DFT results

Task: estimate the an optimally tuned hybrid (PBE-based) result for LiAl2O2N (Cmc21).
Answer: calculated excess of the least direct gap over the band gap, by the optimally tuned hybrid 0.00 eV, tuned share of exact exchange at short range 31.4 % and spread of the Wannier function that it's tuned on 1.24 Å²

Q: What does an optimally tuned hybrid (PBE-based, with a spin-orbit correction) give for HfCuRbSeS2 (Cmcm)?
A: The calculated excess of the least direct gap over the band gap, by the optimally tuned hybrid is 0.00 eV.

Task: estimate the an optimally tuned hybrid (PBE-based) result for CaBe2P2 (P-3m1).
Answer: calculated excess of the least direct gap over the band gap, by the optimally tuned hybrid 0.79 eV, tuned share of exact exchange at short range 25.1 % and spread of the Wannier function that it's tuned on 2.96 Å²

Task: estimate the an optimally tuned hybrid (PBE-based, with a spin-orbit correction) result for monoclinic Lu2O3 (C2/m).
Answer: calculated excess of the least direct gap over the band gap, by the optimally tuned hybrid 0.00 eV

Q: What does an optimally tuned hybrid (PBE-based, with a spin-orbit correction) give for WB6O12 (R-3)?
A: The calculated excess of the least direct gap over the band gap, by the optimally tuned hybrid is 0.20 eV.

Task: estimate the an optimally tuned hybrid (PBE-based, with a spin-orbit correction) result for SrSi4O9 (P21).
Answer: calculated excess of the least direct gap over the band gap, by the optimally tuned hybrid 0.10 eV

Task: estimate the an optimally tuned hybrid (PBE-based, with a spin-orbit correction) result for ordered In0.5Al0.5Sb (P-4m2).
Answer: calculated excess of the least direct gap over the band gap, by the optimally tuned hybrid 0.00 eV

Task: estimate the an optimally tuned hybrid (PBE-based, with a spin-orbit correction) result for LiMg2InTe4 (I-42m).
Answer: calculated excess of the least direct gap over the band gap, by the optimally tuned hybrid 0.00 eV

Q: What does an optimally tuned hybrid (PBE-based) give for HoZnPO (R-3m) (remark: 4f levels left out)?
A: The calculated excess of the least direct gap over the band gap, by the optimally tuned hybrid is 0.07 eV, the tuned share of exact exchange at short range is 21.9 % and the spread of the Wannier function that it's tuned on is 3.92 Å².

Q: What does an optimally tuned hybrid (PBE-based, with a spin-orbit correction) give for KPbBiTeO6 (P21)?
A: The calculated excess of the least direct gap over the band gap, by the optimally tuned hybrid is 0.57 eV.

Task: estimate the an optimally tuned hybrid (PBE-based, with a spin-orbit correction) result for Sc2HgS4 (Fd-3m).
Answer: calculated excess of the least direct gap over the band gap, by the optimally tuned hybrid 0.00 eV

Task: estimate the an optimally tuned hybrid (PBE-based, with a spin-orbit correction) result for Al4SeS3 (P63/mmc).
Answer: calculated excess of the least direct gap over the band gap, by the optimally tuned hybrid 0.00 eV

Task: estimate the an optimally tuned hybrid (PBE-based, with a spin-orbit correction) result for HgF2·H2O (Pnma).
Answer: calculated excess of the least direct gap over the band gap, by the optimally tuned hybrid 0.10 eV

Q: What does an optimally tuned hybrid (PBE-based, with a spin-orbit correction) give for InGeSe3 (P-31m)?
A: The calculated excess of the least direct gap over the band gap, by the optimally tuned hybrid is 0.33 eV.

Task: estimate the an optimally tuned hybrid (PBE-based, with a spin-orbit correction) result for SrLi2GeS4 (I-42m).
Answer: calculated excess of the least direct gap over the band gap, by the optimally tuned hybrid 0.00 eV

Q: What does an optimally tuned hybrid (PBE-based, with a spin-orbit correction) give for hafnium orthosilicate (HfSiO4) (I41/amd)?
A: The calculated excess of the least direct gap over the band gap, by the optimally tuned hybrid is 0.40 eV.